Crystal	Symmetry	System	Functional	Remark	Result
Ga$_{27}$As$_{26}$N	P1, No. 1	arsenic-site vacancy (VAs), crystallographic site 1a located at 0.87, 0.5, 0.22	r²SCAN with HSE06 band edges	-	zero phonon line (electron capture at charge 0) 0.58 eV; relaxation energy (electron capture at charge 0) 0.55 eV; mean phonon energy (electron capture at charge 0) 16 meV; lower bound on the Huang Rhys factor (electron capture at charge 0) 35.3; classical barrier to nonradiative capture (electron capture at charge 0) 0.00 eV
MgHgZn2S4	I-42m	(110) surface, ending in Zn2S2 over MgHgS2, from the bulk band edges	r²SCAN	-	ionization energy 6.44 eV
Gd2Ti2O7	Fd-3m	(110) surface, ending in half a plane of GdTi over 2 O, from the bulk band edges	r²SCAN	-	electron affinity 2.96 eV
Sr$_2$Pt$_3$O$_8$(20$\bar{2}$5)	R$\bar{3}$m, No. 166	terminated by Sr over 4 O, from the bulk band edges	r²SCAN	-	ionization energy 4.37 eV
marcasite-type CrSb$_2$(0 1 0)	-	terminated by Sb over Cr	r²SCAN	-	work function 4.68 eV
Ag$_3$AuSeS	I2$_1$3, No. 199	gold-site vacancy (VAu), at the chemical potential limit most favorable to the defect	r²SCAN with HSE06 band edges	-	formation energy with Fermi level in mid gap 0.67 eV
AgHg$_2$GaS$_4$(1 1 0)	I$\bar{4}$2m, No. 121	terminated by S over 2 Hg, from the bulk band edges	HSE06	-	ionization energy 6.43 eV
BaSrPt	C2/m, No. 12	-	r²SCAN+rVV10	-	states at Fermi level with spin-orbit coupling 0.38 per eV per atom
PuSbI6	C2	-	r²SCAN+rVV10	-	calculated layer band gap 1.05 eV; calculated layer least direct gap within one spin 1.05 eV; calculated layer band gap with spin-orbit coupling 0.91 eV
Ca2GeO4	Pnma	neutral Ge vacancy, Ge-rich	r²SCAN	-	change of net moment 0.0 μB
wurtzite ZnO	P63mc	N on O's site next to N on O's site	HSE06	shallow levels aren't counted	lowest stable charge -2 e
Cs$_3$(HSeO$_4$)(SeO$_4$)	P2$_1$/m, No. 11	(0 0 1)-oriented surface, terminated by O over Cs, from the bulk band edges	r²SCAN	-	ionization energy 6.30 eV
In$_{1.5}$V$_{0.5}$O$_3$	R$\bar{3}$c, No. 167	statistically disordered mixed crystal	r²SCAN+U	-	formation energy -2.04 eV per atom
Ba2Zn4GaSi3	P-4m2	neutral Ba vacancy, Ba-rich	r²SCAN	-	unrelaxed formation energy 3.87 eV
Ba$_3$OS$_2$(10$\bar{1}$1)	P$\bar{3}$m1, No. 164	terminated by half a plane of Ba over S, Ba and O	r²SCAN+rVV10	-	surface energy 0.66 J/m²
PtO2N2	R-3m	C on O's site	r²SCAN+rVV10 with HSE06 band edges	further charges may be stable	emission width at 300 K (hole capture at charge -1) 0.45 eV